DFT results

Ga6P2AsSb3 (space group P3m1) (+2.4% uniaxial strain along [0001]) was studied in r2SCAN, where its ΔE vs. the undeformed cell equals 5.393 meV atom⁻¹ and its tension-positive uniaxial stress equals 2.872 GPa.